Simulation summary

3C-SiC (space group F-43m) doped with 3.0×10²¹ cm⁻³ V occupying 6.25% of the Si sites, ordered doping, neutral -42m-symmetry centers, lattice parameters constrained to undoped r2SCAN values, excluding spin-orbit coupling | r²SCAN (remark: not checked against measurements; another form is close in energy, and other methods may prefer it) | calculated average energy of the spin-majority V d gap state, referenced to the valence-band maximum 1.39 eV | calculated lower band edge of the majority-channel V d gap level with respect to the VBM 1.29 eV | calculated upper band edge of the in-gap V d level (majority spin) above the VB edge 1.49 eV | filling of the majority-spin vanadium d level in the gap 100 % | vanadium share of the majority-spin V d band in the band gap 82 %